Simulation summary

When a C atom (bonded to 3 H and C) of intact adsorbed BuPO3H2 on hydroxylated (-111) face of monoclinic-phase ZrO2 bearing 4.5 bridging OH groups per square nanometer (surface concentration Γ = 0.75 nm⁻²) is calculated with HSE06 ΔSCF on r²SCAN+rVV10 geometries (remark: not checked against measurements; at best metastable, as a reacted form is lower), the core-level C 1s binding-energy shift (relative to C bonded to 3 H and C in gaseous BuPO3H2) is -0.48 eV.
When a C atom (in C8H22HfN3; bonded to 3 H and C; one of 4 alike) of the adsorbed product of the step O-Hf(NEt2)3* + NH3 → O-Hf(NH2)(NEt2)2* + HNEt2 (earlier: Hf(NEt2)4 binds at O-H and loses NEt2 as HNEt2) on low-cristobalite SiO2 (101) facet terminated by single silanols at 4.9/nm² (surface concentration Γ = 0.61 nm⁻²) is calculated with r²SCAN ΔSCF on r²SCAN+rVV10 geometries (remark: not checked against measurements; the product may have lower forms), the core-level C 1s binding-energy shift (relative to C bonded to 3 H and C in gaseous Hf(NEt2)4) is -0.06 eV.